Computed values

| crystal | symmetry | theory | plasma frequency ωp [eV] | Fermi-surface rms average of vF [×10⁵ m/s] | ρλ [×10⁻¹⁶ Ω m²] | ħω_p,min [eV] | plasma frequency along the direction where it is highest [eV] | ρλ product along the best axis [×10⁻¹⁶ Ω m²] |
|---|---|---|---|---|---|---|---|---|
| Pt2Au | P-3m1 | DFT-r2SCAN | 7.04 | 4.97 | 5.90 | 6.26 | 7.40 | 5.20 |
| Tm2Cr2C3 | C2/m | DFT-r2SCAN | 2.16 | 2.57 | 28.0 | 1.48 | 2.99 | 15.0 |
| TiCuP2 | P4/nmm | DFT-r2SCAN | 4.18 | 5.18 | 15.4 | 2.81 | 4.71 | 12.1 |
| MnAgZn | P4/nmm | DFT-r2SCAN | 5.43 | 6.56 | 11.5 | 5.39 | 5.44 | 10.8 |
| La2MgPt2Zn3 | Cm | DFT-r2SCAN | 3.39 | 4.60 | 21.1 | 2.44 | 4.35 | 13.8 |
| ScRh6P4 | P-6 | DFT-r2SCAN | 2.01 | 2.40 | 32.4 | 1.38 | 2.88 | 16.7 |
| Hf2Fe3Si4 | Cmce | DFT-r2SCAN | 2.70 | 3.11 | 22.7 | 1.99 | 3.29 | 16.1 |
| VGeSb | P4/nmm | DFT-r2SCAN | 1.69 | 2.75 | 54.4 | 1.52 | 1.77 | 47.2 |